Simulation summary

a-Al2O3 with a surface OH coverage of 7.2 per nm², reaction O-H* + HBpin → O-B(pin)* + H2 (HBpin = pinacolborane), surface cell area 1.11 nm² by ωB97M-V//r2SCAN+rVV10 (remark: r2SCAN+rVV10 missed its lab check on barriers; a higher saddle may lie on the way; includes a surface proton's move; one patch of a glass that a learned potential made; other bonds change too; the slab has a lower form) -> activation barrier relative to the adsorbed state 1.06 eV
added Na atom in a-CaMgSi2O6, EF = Eg/2 above the VBM by HSE06 on r2SCAN geometries (remark: not checked against measurements; a learned potential made the glass) -> most stable charge state 1 e
F-doped amorphous Ga-Zn-O (one F_O, Ga:Zn = 1:5), O site with Ga–O = 1.84 Å and Zn–O = 1.96, 2.06, 2.15 Å before defect formation, EF = E_CBM, chemical potentials from ½F2 and ½O2 by DD-PBE0 (remark: a learned potential made the glass; not checked against measurements; one site in one model) -> formation energy in charge state +1 0.15 eV
amorphous In-Zn oxide (In:Zn = 1:1), In atom (bonded to 6 O; 2.64 Å from the defect) at an O vacancy (charge 0; the missing O was bonded to 4 In; nearest metals In at 1.7 Å, In at 2.2 Å, In at 2.3 Å, In at 2.6 Å and Zn at 3.1 Å) by LAK on r2SCAN geometries (remark: such values missed their lab check, which had only other elements; a learned potential made the glass; includes a lasting rearrangement of the glass) -> ¹¹⁵In C_Q -254 MHz
CsCl-type RuSi(110) (Ru/Si-terminated) with an atomic P adlayer, supercell area of 0.97 nm² by RPBE//rev-vdW-DF2 (remark: not checked against measurements) -> mean reaction energy per adsorbate for forming the adlayer from PH3(g) and H2(g), at 1.0 nm⁻² -0.37 eV, mean reaction energy per adsorbate for forming the adlayer from PH3(g) and H2(g), at 4.1 nm⁻² -0.46 eV, mean reaction energy per adsorbate for forming the adlayer from PH3(g) and H2(g), at 6.2 nm⁻² -0.42 eV, mean reaction energy per adsorbate for forming the adlayer from PH3(g) and H2(g), at 8.2 nm⁻² -0.34 eV, mean reaction energy per adsorbate for forming the adlayer from PH3(g) and H2(g), at 10.3 nm⁻² -0.26 eV, mean reaction energy per adsorbate for forming the adlayer from PH3(g) and H2(g), at 14.4 nm⁻² -0.06 eV
germanium (Fd-3m), B_Ge at the ISF on the (111) plane, in the q = -1 charge state by r2SCAN (VASP) (remark: not checked against measurements) -> segregation energy at the site closest to the fault plane (negative = bound) 0.086 eV, minimum segregation energy among sites near the fault, negative if attractive 0.018 eV
rutile TiO2, (111) film clamped to the lattice of WO2, space group C2/c, the ideal rutile cell's axes a ≤ b, single domain at 0 K and fixed strain by LDA (remark: the same calculation in r2SCAN+rVV10 missed its lab check; undoped rutile TiO2 comes out much too soft) -> effective dielectric constant perpendicular to the film plane over a ±1 MV/cm field range 88.7, through-thickness polarization induced by a 1 MV/cm field 7.77 μC/cm2, out-of-plane energy storage density at 1 MV/cm 3.86 J/cm³
CH3C(N)(O)N* → CH3C(N)N* + O* on Cu(111) by rev-vdW-DF2 (remark: not checked against measurements) -> ΔrE for separately adsorbed species -1.20 eV
gas-phase insertion Pt(CH3)2(cod) + SiF2 → Pt(SiF2CH3)(CH3)(cod), cod: 1,5-cyclooctadiene by ωB97M-V//ωB97X-D3(BJ) -> κ_Eckart (highest TS, 100 °C) 1, κ_Eckart (highest TS, 200 °C) 1, κ_Eckart (highest TS, 300 °C) 1, κ_Eckart (highest TS, 400 °C) 1
wurtzite GaN (P63mc), As migration by the vacancy mechanism, path: the lowest for long-range travel, on N's site, paired with a vacancy of N, charge +1 by HSE (remark: a rival form or path lies close; not checked against measurements) -> lowest principal value of the migration dipole tensor, P_saddle − ⟨P_ground⟩ with the ground state averaged over its orientations (positive when it dilates the lattice) -2.5 eV, intermediate principal value of the saddle-point elastic dipole tensor relative to the orientation-averaged ground state (positive = expansive) 1.7 eV, maximum eigenvalue of the elastic dipole difference P_saddle − ⟨Pgs⟩, with ⟨ ⟩ the average over orientations (positive = expansive) 17.3 eV
hydroxylated monoclinic HfO2(001) surface (7.6 bridging OH/nm²), C atom (in C6H16HfN2; bonded to 2 H, N and C; one of 2 alike) of the adsorbed product of the step O-H* + O-Hf(NEtMe)3* → (O)2Hf(NEtMe)2* + HNEtMe (earlier: Hf(NEtMe)4 binds at O-H and loses NEtMe as HNEtMe), surface concentration Γ = 0.95 nm⁻² by r2SCAN on r2SCAN+rVV10 geometries (remark: the product may have lower forms) -> Bader atomic charge q(C) in the electronic ground state 0.42 e, Bader charge on C in the core-hole state, including the charge of the hole -0.74 e, adsorbate Bader electron gain in the core-hole state (overstates charge transfer) 0.17
wurtzite Al0.67Sc0.33N with Be on 12.5% of the cation sites and compensating vacancies on 4.17% of the N sites, stress-free, one quasi-random Al26Sc16Be6N46 cell by HSE06 on r2SCAN+rVV10 geometries (remark: this method missed its lab check) -> computed electronic band gap (counting any defect levels) 2.48 eV
gaseous TaH2F3, name: trifluorodihydridotantalum by B2GP-PLYP-D3(BJ)//ωB97X-D3(BJ) (remark: not checked against measurements) -> ionization energy without geometry relaxation 11.89 eV, ionization energy (adiabatic, cation rearranged) 8.95 eV, vertical electron affinity (VEA) 0.47 eV, adiabatic electron affinity Eea 1.28 eV, vertical detachment energy (VDE) of the anion 2.27 eV
(2×2) oxygen-covered Ru(0001) surface (¼ ML in threefold hcp sites), reaction MoO2Cl2 → MoOCl2* + O*, A = 1.01 nm², P = 10 Pa by transition-state theory on r2SCAN+rVV10 (remark: this method missed its lab check on sticking probabilities; a higher saddle may lie on the way; with estimated vibrations) -> log10 of the attempt frequency for reaction from the adsorbed state in s⁻¹ at 250 °C 13.5, log10(k/s⁻¹) from the adsorbed state at 250 °C 6.7
interstitial H near the Si0.75Ge0.25/Si(001) heterointerface, Si0.75Ge0.25 coherent with the Si substrate, 8.3 Å into the Si0.75Ge0.25 from interface 1, bonded to 2 Si at charge +1, bonded to 1 Si at charge -1, Fermi level at the VBM of Si0.75Ge0.25, against H2 molecules by r²SCAN (remark: one site in one model; not checked against measurements) -> defect formation energy in charge state +1 1.29 eV, defect formation energy in charge state 0 1.70 eV, defect formation energy in charge state -1 1.79 eV
gaseous PEt2, name: diethylphosphorus by ωB97X-D3(BJ) -> P–C distance (center to ligand) 1.845 Å, θ_C-P-C 99 deg